Calculated properties

* Ni3AgAl4 [P4/mmm]: LDA (remark: doubtful: it includes the strain energy of another functional's geometry) heat of formation -0.5 eV per atom